Relaxed structures from a DFT study of these cases:
- an O vacancy with added H near the interface of HfO2/SiO2 on Si(001) (model 2)
- an O vacancy near the interface of HfO2/SiO2 on Si(001) (model 2)

They can include metastable forms and reference structures, such as a clean host or a free molecule. Learned potentials proposed many of the starting structures, and made any amorphous part.

A periodic cell (H5Hf33O129Si122, charge +1), relaxed in r2SCAN:
289
Lattice="10.8885 0 0 0 10.8885 0 -0.2638 -0.329 39.0348" pbc="T T T"
O 8.004 8.03 0.212
O 2.801 8.114 0.275
O 2.722 2.623 0.365
Si 7.412 1.677 0.645
Si 1.708 6.939 0.601
Si 9.075 9.222 0.561
Si 1.626 1.474 0.738
Si 9.031 3.489 0.728
Si 6.881 6.927 0.672
Si 3.901 9.24 0.748
Si 3.795 3.765 0.814
Si 10.835 8.075 1.742
Si 5.522 2.579 1.864
Si 8.08 5.29 1.912
Si 10.831 2.587 1.969
Si 2.728 10.782 2.047
Si 2.672 5.365 2.088
Si 5.426 8.085 2.091
Si 8.155 10.81 2.051
Si 9.519 6.692 3.209
Si 4.151 1.26 3.323
Si 6.755 3.972 3.335
Si 1.278 9.393 3.272
Si 9.583 1.2 3.399
Si 1.263 3.996 3.363
Si 4.081 6.685 3.416
Si 6.761 9.488 3.41
Si 8.178 8.061 4.644
Si 2.728 2.633 4.653
Si 8.167 2.61 4.669
Si 5.43 5.313 4.745
Si 10.822 5.374 4.698
Si 2.667 8.069 4.676
Si 0.02 10.734 4.743
Si 5.414 10.814 4.777
Si 1.395 1.25 6.04
Si 6.814 6.707 6.04
Si 6.818 1.282 6.076
Si 4.056 3.973 6.089
Si 9.493 3.984 6.057
Si 1.332 6.712 6.056
Si 4.028 9.42 6.069
Si 9.515 9.396 6.077
Si 0.012 2.618 7.384
Si 5.467 2.639 7.434
Si 8.147 5.348 7.423
Si 2.699 5.364 7.427
Si -0.007 8.054 7.444
Si 5.425 8.058 7.401
Si 2.712 10.791 7.444
Si 8.157 10.786 7.425
Si 4.118 1.257 8.758
Si 9.532 1.273 8.766
Si 1.348 3.989 8.772
Si 6.804 4.015 8.823
Si 4.072 6.716 8.807
Si 9.513 6.686 8.787
Si 1.347 9.428 8.808
Si 6.787 9.412 8.774
Si 2.782 2.65 10.077
Si -0.034 5.322 10.15
Si 8.151 8.046 10.136
Si -0.041 10.783 10.143
Si 5.447 10.784 10.135
Si 8.219 2.668 10.154
Si 5.439 5.371 10.194
Si 2.717 8.083 10.187
Si 1.406 1.288 11.36
Si 6.855 1.265 11.438
Si 4.084 3.989 11.538
Si 1.308 6.685 11.493
Si 9.486 9.395 11.516
Si 4.103 9.457 11.545
Si 9.56 3.994 11.616
Si 6.818 6.723 11.569
Si 8.134 -0.092 12.85
Si 2.675 -0.017 12.79
Si 0.206 2.626 12.822
Si 5.505 2.565 12.828
Si 2.658 5.343 12.865
Si -0.065 8.015 12.882
Si 5.49 8.124 12.93
Si 8.186 5.393 13.001
Si 9.77 1.141 14.008
Si 1.338 9.444 14.095
Si 4.02 1.349 14.166
Si 4.011 6.758 14.152
Si 6.618 4.118 14.261
Si 1.431 3.967 14.39
Si 9.472 6.781 14.44
Si 6.744 9.578 14.363
O 9.006 2.32 14.907
Si 2.808 8.274 15.433
Si 3.43 3.207 15.54
Si 4.891 5.076 15.451
Si 10.753 10.554 15.498
Si 4.914 10.608 15.591
Si -0.06 5.266 15.656
Si 8.348 8.533 15.723
Si 7.831 2.822 15.804
O 3.912 9.365 15.967
O 9.584 9.549 16.097
H 9.862 4.372 16.395
H 0.507 0.342 16.655
O 1.983 7.627 16.681
H 5.318 5.398 16.841
O 5.072 0.492 17.025
O 3.814 2.798 17.108
O 7.807 2.031 17.168
O 7.553 8.322 17.15
Si 1.056 6.448 17.319
Si 4.549 1.677 18.018
O 10.708 7.139 18.126
O 2.016 5.532 18.296
O 7.449 10.649 18.535
Si 7.483 9.025 18.621
Si 7.431 1.384 18.656
O 5.923 1.982 18.86
O 3.778 7.3 18.923
O 3.396 1.378 19.129
O 4.043 9.857 19.301
O 6.195 8.422 19.422
O 8.79 8.514 19.429
Si 2.946 6.039 19.54
Si 10.227 7.749 19.549
O 8.548 1.909 19.665
Si 4.606 8.415 19.756
O 4.083 5.054 20.124
Si 3.526 0.192 20.204
O 0.495 8.626 20.182
O 9.837 6.479 20.536
O 10.366 3.695 20.552
O 6.689 5.658 20.747
O 1.887 6.386 20.753
Si 9.59 2.291 20.891
O 2.139 10.618 20.935
O 10.678 1.049 21.033
Si 5.287 4.995 21.226
O 4.07 8.212 21.286
O 4.526 0.574 21.392
O 5.439 3.442 21.627
Hf 1.87 8.34 21.632
Hf 8.16 6.567 21.701
Hf 0.184 5.136 21.806
O 6.89 10.352 21.782
Si 0.96 0.406 21.938
O 8.707 2.321 22.252
O 8.992 8.555 22.303
Si 5.53 0.056 22.521
O 6.695 7.8 22.578
O 0.604 9.855 22.647
O 4.945 5.632 22.738
Si 7.553 9.201 22.721
O 9.125 5.311 22.805
O 0.482 7.191 22.9
O 1.624 1.418 22.963
O -0.041 3.574 23.011
O 1.984 4.902 23.081
O 2.794 8.029 23.437
O 5.912 1.316 23.494
O 5.074 9.749 23.519
Hf 5.333 3.45 23.574
Hf 4.809 7.632 23.599
Hf 9.088 3.286 23.948
Hf 10.372 8.713 24.01
Hf 1.57 3.08 24.105
O 7.129 3.878 24.232
O 7.765 9.814 24.203
O 3.63 2.732 24.31
Hf 1.896 6.429 24.437
O 8.909 7.619 24.924
O -0.161 2.347 25.206
O 3.727 6.489 25.179
O 6.06 7.46 25.235
Hf 6.658 0.412 25.291
O 8.237 1.813 25.283
O 0.53 5.129 25.28
O -0.02 10.152 25.389
O 0.625 7.727 25.57
O 5.167 4.361 25.82
O 9.011 4.433 25.909
O 2.005 3.341 26.117
Hf 9.911 6.273 26.118
O 5.778 1.956 26.186
Hf 9.789 0.771 26.302
Hf 7.474 8.533 26.331
Hf 3.876 2.744 26.422
Hf 7.103 3.596 26.389
O 5.65 10.028 26.415
O 8.189 10.456 26.574
Hf 5.118 6.282 26.748
Hf 0.189 3.659 27.022
Hf 1.172 9.363 27.133
O 3.074 8.782 27.199
O 3.315 0.976 27.274
O 8.935 7.539 27.437
O 6.779 5.221 27.52
O 9.72 2.272 27.685
O 10.681 5.497 27.841
O 6.257 7.77 27.775
O 0.077 0.018 27.866
Hf 4.457 10.123 28.128
O 7.229 2.792 28.291
O 3.853 3.515 28.316
O 3.799 6.204 28.259
O 1.106 2.7 28.521
O 0.729 7.958 28.45
O 6.444 10.125 29.042
Hf 2.897 1.902 29.192
O 2.307 9.991 29.207
Hf 9.898 7.105 29.276
Hf 2.701 7.721 29.287
O 4.589 0.827 29.447
Hf 10.513 1.348 29.448
Hf 7.146 4.485 29.512
O 8.605 0.756 29.647
Hf 6.591 1.265 29.567
O 4.457 8.602 29.625
O 8.858 5.423 29.724
Hf 6.415 8.138 29.811
Hf 4.124 4.8 30.009
O 5.929 6.046 29.977
O 8.551 8.43 30.04
O 5.628 3.197 30.251
O 1.511 1.236 30.493
O 2.713 6.048 30.547
O 2.882 3.291 30.812
O 10.497 10.471 30.799
O 10.488 2.826 31.026
O -0.175 6.415 30.979
O 1.782 8.213 31.099
Hf 1.629 10.18 31.2
Hf 8.515 10.307 31.248
O 7.833 3.79 31.353
O 6.981 1.095 31.507
Hf 9.687 4.696 31.555
O 6.785 9.149 31.65
Hf 1.375 2.718 32.025
O 4.947 4.769 32.132
O 3.38 10.36 32.067
Hf 6.118 2.881 32.307
Hf 1.527 6.514 32.265
O 0.778 4.569 32.49
O 5.314 7.461 32.656
O 4.629 1.652 32.834
O 1.135 0.743 32.922
Si 6.178 8.753 33.118
Si 4.72 6.02 33.177
O 8.852 10.355 33.219
Si 4.195 0.163 33.264
O 9.012 5.364 33.272
O 3.146 6.211 33.387
O 0.559 7.61 33.592
O 5.359 10.012 33.721
O 6.541 3.32 34.177
O 7.395 8.447 34.16
Si 1.691 0.935 34.433
O 1.612 2.633 34.387
O 5.605 5.765 34.496
O 3.178 0.358 34.556
Si 8.544 9.549 34.593
Si 9.255 5.147 34.844
O 10.215 3.826 35.014
Si 0.029 7.659 35.098
Si 6.401 4.546 35.199
O 9.907 8.922 35.231
Si 0.83 3.589 35.53
O 10.031 6.374 35.524
O 0.786 0.415 35.656
O 7.886 4.97 35.674
O 1.655 4.929 35.77
O 7.914 10.422 35.83
O 1.33 7.568 36.106
O 5.514 4.281 36.526
Si 1.958 6.204 36.74
O 0.775 2.692 36.877
O 3.579 6.228 36.924
Si 0.267 1.156 37.01
O 9.555 1.115 37.105
Si 8.38 0.011 37.295
Si 4.719 5.241 37.547
O 7.162 0.713 38.135
O 1.202 5.925 38.169
O 9.031 9.683 38.18
O 0.891 0.494 38.344
H 9.15 3.549 38.381
O 5.796 6.121 38.385
O 3.967 4.195 38.502
H 4.269 9.504 38.576

A periodic cell (H5Hf33O129Si122, charge +1), relaxed in r2SCAN:
289
Lattice="10.8885 0 0 0 10.8885 0 -0.2638 -0.329 39.0348" pbc="T T T"
O 8.004 8.055 0.226
O 2.801 8.143 0.28
O 2.723 2.649 0.374
Si 7.418 1.701 0.639
Si 1.713 6.963 0.599
Si 9.078 9.247 0.566
Si 1.626 1.499 0.741
Si 9.034 3.518 0.727
Si 6.879 6.951 0.673
Si 3.796 3.791 0.819
Si 3.902 9.269 0.75
Si 10.839 8.102 1.753
Si 5.527 2.603 1.872
Si 8.082 5.317 1.918
Si 10.83 2.618 1.976
Si 2.673 5.394 2.099
Si 5.425 8.113 2.097
Si 2.73 10.81 2.056
Si 8.158 10.842 2.061
Si 9.519 6.721 3.216
Si 4.153 1.289 3.33
Si 6.757 4.001 3.343
Si 1.28 9.423 3.282
Si 9.584 1.235 3.411
Si 1.263 4.024 3.37
Si 4.082 6.717 3.427
Si 6.761 9.517 3.415
Si 8.167 2.648 4.689
Si 2.729 2.665 4.664
Si 10.823 5.41 4.71
Si 2.67 8.104 4.692
Si 8.179 8.094 4.655
Si 5.434 5.345 4.756
Si 0.022 10.767 4.755
Si 5.416 10.846 4.788
Si 1.398 1.282 6.053
Si 6.82 1.312 6.09
Si 4.059 4.004 6.098
Si 9.494 4.024 6.077
Si 1.334 6.744 6.069
Si 6.816 6.74 6.053
Si 9.518 9.429 6.088
Si 4.033 9.455 6.085
Si 0.013 2.654 7.394
Si 5.468 2.673 7.449
Si 2.703 5.395 7.438
Si 5.43 8.093 7.418
Si 8.159 10.816 7.442
Si 2.717 -0.059 7.465
Si 8.151 5.401 7.453
Si -0.004 8.09 7.459
Si 4.127 1.291 8.784
Si 9.535 1.307 8.776
Si 1.351 4.02 8.779
Si 6.81 4.047 8.835
Si 4.076 6.748 8.817
Si 9.515 6.748 8.825
Si 6.794 9.443 8.795
Si 1.348 9.461 8.823
Si 2.78 2.689 10.092
Si -0.037 -0.069 10.157
Si 5.46 -0.074 10.16
Si 8.221 2.696 10.167
Si -0.028 5.357 10.156
Si 5.446 5.412 10.204
Si 2.726 8.121 10.198
Si 8.157 8.114 10.196
Si 1.413 1.31 11.374
Si 6.859 1.301 11.464
Si 4.103 4.009 11.537
Si 1.309 6.723 11.5
Si 9.566 4.032 11.618
Si 6.828 6.749 11.594
Si 4.112 9.484 11.565
Si 9.476 9.504 11.591
Si 2.678 0.003 12.811
Si 5.513 2.608 12.832
Si 0.199 2.653 12.815
Si 2.702 5.407 12.853
Si -0.06 8.062 12.881
Si 8.159 0.065 12.972
Si 8.142 5.355 13.012
Si 5.506 8.157 12.952
Si 1.343 9.464 14.118
Si 9.791 1.328 14.211
Si 4.047 1.361 14.165
Si 4.059 6.766 14.192
Si 1.505 3.949 14.349
Si 6.736 3.957 14.337
Si 9.429 6.789 14.409
Si 6.764 9.622 14.376
O 9.386 2.586 15.208
Si 5.002 5.052 15.42
Si 0.19 5.492 15.406
Si 2.834 8.296 15.45
Si 3.497 3.223 15.545
Si 10.769 10.576 15.546
Si 4.944 10.633 15.6
Si 8.352 8.552 15.732
O 3.938 9.388 15.955
Si 8.109 3.083 16.073
O 9.601 9.545 16.103
H 0.557 0.271 16.735
O 2.016 7.708 16.742
H 5.356 5.387 16.829
H 8.527 4.253 16.897
O 5.057 0.494 17.04
O 7.752 1.83 17.043
O 3.826 2.818 17.121
O 7.556 8.307 17.147
Si 1.097 6.488 17.305
Si 4.573 1.694 18.026
O 10.695 7.09 18.088
O 2.023 5.524 18.26
Si 7.445 1.35 18.577
Si 7.477 8.991 18.629
O 7.429 10.604 18.581
O 5.953 1.992 18.85
O 3.779 7.273 18.919
O 3.417 1.372 19.132
O 4.057 9.832 19.292
O 6.197 8.366 19.425
O 8.785 8.456 19.424
Si 2.95 6.007 19.522
Si 10.227 7.702 19.522
O 8.576 1.895 19.582
Si 4.608 8.387 19.751
O 4.081 5.013 20.098
O 0.504 8.577 20.141
Si 3.533 0.171 20.187
O 10.389 3.658 20.527
O 9.846 6.435 20.512
O 6.684 5.618 20.728
O 1.889 6.344 20.734
Si 9.588 2.257 20.832
O 2.138 10.588 20.903
O 10.672 1.01 20.995
Si 5.282 4.956 21.205
O 4.066 8.183 21.278
O 4.517 0.541 21.392
O 5.427 3.404 21.611
Hf 1.869 8.308 21.608
Hf 8.156 6.537 21.666
Hf 0.183 5.098 21.781
O 6.885 10.318 21.777
Si 0.954 0.373 21.902
O 8.706 2.297 22.198
O 8.987 8.526 22.29
Si 5.526 0.023 22.513
O 6.692 7.761 22.562
O 0.602 9.821 22.613
O 4.936 5.597 22.716
Si 7.545 9.164 22.712
O 9.112 5.277 22.771
O 1.611 1.387 22.932
O 0.48 7.157 22.879
O -0.05 3.551 23.001
O 1.984 4.864 23.067
O 2.787 7.995 23.418
O 5.907 1.284 23.485
O 5.068 9.715 23.512
Hf 5.323 3.421 23.556
Hf 4.803 7.6 23.58
Hf 9.071 3.243 23.908
Hf 10.37 8.678 23.981
Hf 1.562 3.041 24.085
O 7.121 3.846 24.212
O 7.749 9.773 24.198
O 3.625 2.697 24.298
Hf 1.894 6.393 24.417
O 8.909 7.585 24.901
O -0.167 2.313 25.184
O 3.723 6.463 25.165
O 6.056 7.431 25.219
Hf 6.646 0.382 25.281
O 8.231 1.778 25.256
O 0.53 5.104 25.271
O -0.032 10.121 25.36
O 0.623 7.7 25.553
O 5.165 4.337 25.805
O 9.009 4.399 25.882
O 1.998 3.307 26.098
Hf 9.906 6.239 26.098
O 5.775 1.931 26.177
Hf 9.782 0.742 26.279
Hf 7.476 8.505 26.306
Hf 3.873 2.725 26.407
Hf 7.102 3.57 26.37
O 5.637 10.004 26.407
O 8.18 10.429 26.561
Hf 5.117 6.259 26.732
Hf 0.182 3.629 26.999
Hf 1.153 9.323 27.096
O 3.059 8.774 27.186
O 3.316 0.962 27.269
O 8.941 7.519 27.415
O 6.779 5.197 27.502
O 9.715 2.24 27.664
O 0.073 -0.017 27.844
O 10.668 5.465 27.824
O 6.266 7.746 27.759
Hf 4.446 10.112 28.118
O 3.796 6.193 28.245
O 7.227 2.773 28.279
O 3.847 3.504 28.301
O 0.728 7.933 28.436
O 1.1 2.672 28.502
O 6.44 10.112 29.031
Hf 2.896 1.892 29.181
O 2.315 9.974 29.214
Hf 9.894 7.085 29.256
Hf 2.697 7.712 29.276
O 4.586 0.814 29.442
Hf 10.515 1.321 29.427
Hf 7.142 4.468 29.495
O 8.603 0.738 29.638
Hf 6.589 1.249 29.557
O 4.46 8.583 29.608
O 8.85 5.409 29.713
Hf 6.418 8.125 29.788
Hf 4.121 4.791 29.992
O 5.926 6.03 29.961
O 8.554 8.417 30.021
O 5.623 3.186 30.24
O 1.509 1.221 30.483
O 2.713 6.038 30.538
O 2.876 3.283 30.798
O 10.497 10.456 30.792
O 10.486 2.813 31.005
O -0.177 6.396 30.962
O 1.774 8.198 31.09
Hf 1.631 10.165 31.191
Hf 8.516 10.293 31.237
O 7.828 3.777 31.344
O 6.978 1.084 31.498
Hf 9.683 4.679 31.54
O 6.79 9.128 31.64
Hf 1.37 2.706 32.008
O 4.946 4.76 32.123
O 3.376 10.339 32.071
Hf 6.114 2.872 32.296
Hf 1.52 6.5 32.251
O 0.77 4.555 32.482
O 5.308 7.453 32.657
O 4.623 1.642 32.818
O 1.137 0.743 32.921
Si 6.178 8.745 33.109
Si 4.713 6.01 33.168
O 8.847 10.351 33.212
Si 4.194 0.154 33.257
O 9.012 5.351 33.26
O 3.139 6.197 33.378
O 0.554 7.599 33.58
O 5.364 10.008 33.711
O 6.526 3.309 34.175
O 7.393 8.444 34.159
Si 1.697 0.937 34.431
O 1.62 2.634 34.389
O 5.594 5.754 34.492
O 3.182 0.355 34.554
Si 8.541 9.548 34.586
Si 9.254 5.141 34.831
O 10.22 3.825 35.012
Si 0.023 7.655 35.085
Si 6.396 4.538 35.191
O 9.905 8.921 35.224
Si 0.836 3.592 35.525
O 10.025 6.371 35.515
O 0.795 0.421 35.66
O 7.885 4.96 35.661
O 1.658 4.933 35.774
O 7.918 10.425 35.828
O 1.325 7.571 36.097
O 5.52 4.291 36.534
Si 1.96 6.213 36.733
O 0.78 2.701 36.877
O 3.58 6.242 36.921
Si 0.272 1.166 37.008
O 9.559 1.126 37.102
Si 8.384 0.024 37.289
Si 4.724 5.26 37.544
O 7.167 0.731 38.134
O 1.209 5.946 38.172
O 9.032 9.702 38.185
O 0.89 0.514 38.352
H 9.156 3.581 38.381
O 5.798 6.146 38.384
O 3.972 4.223 38.512
H 4.268 9.535 38.58

A periodic cell (H5Hf33O129Si122, charge +1), relaxed in r2SCAN:
289
Lattice="10.8885 0 0 0 10.8885 0 -0.2638 -0.329 39.0348" pbc="T T T"
O 7.978 8.036 0.218
O 2.775 8.121 0.273
O 2.695 2.628 0.373
Si 7.392 1.679 0.64
Si 1.686 6.941 0.597
Si 9.053 9.226 0.567
Si 1.601 1.475 0.742
Si 9.007 3.494 0.728
Si 6.86 6.93 0.679
Si 3.774 3.767 0.814
Si 3.876 9.244 0.75
Si 10.811 8.076 1.743
Si 5.499 2.578 1.864
Si 8.056 5.292 1.916
Si 10.802 2.589 1.972
Si 2.649 5.369 2.087
Si 5.399 8.087 2.094
Si 2.702 10.784 2.052
Si 8.128 10.815 2.054
Si 9.492 6.697 3.21
Si 4.124 1.263 3.325
Si 6.727 3.975 3.337
Si 1.249 9.395 3.276
Si 9.549 1.209 3.407
Si 1.236 4.001 3.362
Si 4.052 6.689 3.421
Si 6.73 9.493 3.412
Si 8.148 8.066 4.643
Si 2.699 2.637 4.651
Si 8.131 2.618 4.684
Si 5.401 5.314 4.747
Si 10.793 5.38 4.698
Si 2.636 8.072 4.682
Si -0.012 10.74 4.744
Si 5.38 10.816 4.781
Si 1.363 1.257 6.041
Si 6.783 6.712 6.04
Si 6.774 1.287 6.086
Si 4.024 3.975 6.09
Si 9.461 3.998 6.065
Si 1.298 6.715 6.061
Si 3.992 9.427 6.076
Si 9.48 9.404 6.077
Si -0.017 2.63 7.383
Si 2.666 5.361 7.427
Si 8.112 5.362 7.433
Si -0.043 8.063 7.444
Si 5.39 8.058 7.4
Si 8.119 10.791 7.426
Si 5.416 2.638 7.451
Si 2.673 10.799 7.453
Si 4.058 1.263 8.791
Si 9.495 1.287 8.755
Si 1.324 3.987 8.782
Si 6.767 4.017 8.823
Si 4.037 6.714 8.802
Si 9.479 6.709 8.798
Si 1.302 9.437 8.813
Si 6.746 9.417 8.771
Si 10.8 -0.086 10.139
Si 2.715 2.645 10.134
Si -0.056 5.336 10.139
Si 8.112 8.072 10.149
Si 5.406 10.781 10.139
Si 8.185 2.67 10.151
Si 5.389 5.358 10.191
Si 2.683 8.087 10.175
Si 1.306 1.288 11.424
Si 6.806 1.276 11.43
Si 1.278 6.698 11.49
Si 6.772 6.723 11.543
Si 4.053 9.453 11.543
Si 9.409 9.473 11.529
Si 4.06 3.97 11.567
Si 9.539 4.016 11.593
Si 2.622 -0.034 12.803
Si 10.798 8.093 12.829
Si 8.066 -0.018 12.909
Si 0.067 2.617 12.894
Si 5.521 2.576 12.857
Si 2.645 5.365 12.864
Si 5.446 8.106 12.909
Si 8.093 5.332 12.956
Si 4.027 1.291 14.144
Si 1.288 9.452 14.144
Si 9.548 1.295 14.214
Si 4.057 6.693 14.166
Si 9.257 6.947 14.226
Si 1.489 3.885 14.338
Si 6.656 9.583 14.341
Si 6.823 3.903 14.363
H 10.314 6.167 15.143
Si 5.027 4.979 15.409
Si 2.767 8.175 15.412
Si 3.505 3.155 15.49
Si 10.681 10.61 15.517
Si 4.839 10.537 15.605
Si 8.492 2.771 15.695
Si 8.264 8.593 15.708
Si 0.018 4.823 15.854
O 3.822 9.299 15.997
O 9.533 9.554 16.077
O 9.579 3.948 16.196
O 1.895 7.377 16.554
H 0.453 0.323 16.707
H 5.293 5.332 16.832
O 5.053 0.411 17.026
O 8.065 1.913 17.007
O 3.847 2.759 17.064
O 7.525 8.306 17.139
Si 1.035 6.285 17.395
Si 4.644 1.675 17.971
O 10.704 7.053 18.134
O 2.049 5.456 18.371
Si 7.587 1.4 18.487
O 7.516 10.648 18.494
Si 7.502 9.033 18.607
O 6.079 2.034 18.661
O 3.777 7.302 18.913
O 3.54 1.424 19.145
O 4.041 9.858 19.28
O 6.209 8.442 19.413
O 8.814 8.492 19.395
Si 10.243 7.726 19.546
O 8.637 1.918 19.585
Si 2.99 6.034 19.576
Si 4.617 8.424 19.738
O 4.143 5.069 20.141
O 0.533 8.599 20.146
Si 3.574 0.208 20.189
O 10.424 3.707 20.536
O 9.864 6.476 20.557
Si 9.628 2.302 20.843
O 6.744 5.65 20.763
O 1.928 6.384 20.779
O 2.168 10.65 20.901
O 10.713 1.061 21.023
Si 5.342 4.992 21.242
O 4.095 8.22 21.271
O 4.563 0.548 21.396
O 5.475 3.436 21.633
Hf 1.899 8.349 21.625
Hf 8.2 6.557 21.731
Hf 0.223 5.128 21.814
O 6.932 10.345 21.777
Si 0.996 0.417 21.922
O 8.731 2.348 22.2
O 9.03 8.551 22.294
Si 5.576 0.047 22.518
O 6.733 7.798 22.587
O 0.641 9.858 22.623
O 4.992 5.631 22.749
Si 7.594 9.199 22.719
O 9.172 5.299 22.826
O 0.517 7.198 22.901
O 1.661 1.413 22.961
O -0.005 3.556 23.004
O 2.017 4.897 23.087
O 2.833 8.026 23.427
O 5.952 1.312 23.486
O 5.13 9.749 23.534
Hf 5.368 3.43 23.579
Hf 4.847 7.625 23.605
Hf 9.114 3.265 23.924
Hf 10.403 8.716 24.005
Hf 1.601 3.072 24.107
O 7.163 3.873 24.228
O 7.821 9.815 24.198
O 3.659 2.722 24.313
Hf 1.929 6.432 24.435
O 8.943 7.613 24.914
O -0.133 2.338 25.201
O 3.761 6.491 25.18
O 6.096 7.451 25.238
Hf 6.68 0.393 25.285
O 8.265 1.796 25.263
O 0.568 5.127 25.28
O 0.012 10.151 25.383
O 0.655 7.727 25.567
O 5.198 4.354 25.821
O 9.047 4.419 25.898
O 2.033 3.33 26.119
Hf 9.941 6.262 26.107
O 5.807 1.949 26.166
Hf 9.812 0.765 26.294
Hf 7.507 8.524 26.334
Hf 3.905 2.736 26.423
Hf 7.138 3.587 26.384
O 5.674 10.018 26.417
O 8.211 10.448 26.575
Hf 5.149 6.272 26.75
Hf 0.212 3.65 27.015
Hf 1.194 9.356 27.134
O 3.095 8.775 27.199
O 3.343 0.969 27.273
O 8.966 7.531 27.428
O 6.815 5.212 27.515
O 9.736 2.265 27.677
O -0.188 5.487 27.835
O 6.289 7.761 27.777
O 0.093 0.009 27.864
Hf 4.477 10.115 28.128
O 7.241 2.781 28.288
O 3.874 3.507 28.317
O 3.824 6.196 28.257
O 0.75 7.949 28.449
O 1.123 2.688 28.516
O 6.463 10.118 29.045
Hf 2.914 1.894 29.19
O 2.324 9.984 29.204
Hf 9.917 7.093 29.27
Hf 2.721 7.712 29.284
Hf 10.528 1.34 29.444
O 4.604 0.817 29.451
Hf 7.165 4.474 29.509
O 8.62 0.751 29.648
Hf 6.607 1.257 29.569
O 4.476 8.593 29.623
O 8.877 5.411 29.72
Hf 6.434 8.128 29.812
Hf 4.141 4.791 30.009
O 5.948 6.034 29.974
O 8.568 8.418 30.035
O 5.645 3.189 30.252
O 1.525 1.228 30.49
O 2.727 6.038 30.543
O 2.897 3.282 30.81
O 10.511 10.462 30.797
O 10.504 2.819 31.022
O -0.16 6.408 30.977
O 1.801 8.205 31.097
Hf 1.643 10.172 31.196
Hf 8.531 10.3 31.247
O 7.849 3.781 31.352
O 6.997 1.088 31.51
Hf 9.702 4.689 31.554
O 6.801 9.141 31.649
Hf 1.388 2.711 32.022
O 4.961 4.762 32.131
O 3.391 10.355 32.067
Hf 6.133 2.873 32.308
Hf 1.539 6.509 32.262
O 0.791 4.563 32.489
O 5.326 7.453 32.65
O 4.643 1.645 32.835
O 1.146 0.737 32.921
Si 6.189 8.746 33.115
Si 4.731 6.014 33.175
O 8.861 10.35 33.219
Si 4.205 0.157 33.265
O 9.019 5.36 33.267
O 3.158 6.205 33.384
O 0.566 7.605 33.587
O 5.368 10.003 33.72
O 6.546 3.316 34.18
O 7.405 8.439 34.158
Si 1.698 0.93 34.434
O 1.618 2.627 34.388
O 5.612 5.762 34.497
O 3.186 0.353 34.556
Si 8.55 9.544 34.593
Si 9.258 5.143 34.839
O 10.218 3.821 35.008
Si 0.033 7.655 35.093
Si 6.405 4.542 35.201
O 9.914 8.919 35.23
Si 0.831 3.584 35.527
O 10.035 6.37 35.519
O 0.792 0.411 35.657
O 7.892 4.966 35.674
O 1.654 4.925 35.769
O 7.913 10.416 35.828
O 1.332 7.565 36.103
O 5.516 4.28 36.529
Si 1.954 6.2 36.739
O 0.771 2.688 36.874
O 3.573 6.223 36.926
Si 0.262 1.152 37.007
O 9.549 1.111 37.098
Si 8.373 0.011 37.293
Si 4.711 5.234 37.548
O 7.152 0.718 38.129
O 1.19 5.924 38.166
O 9.016 9.686 38.187
O 0.877 0.493 38.347
H 9.128 3.554 38.381
O 5.781 6.117 38.392
O 3.955 4.185 38.498
H 4.246 9.512 38.582
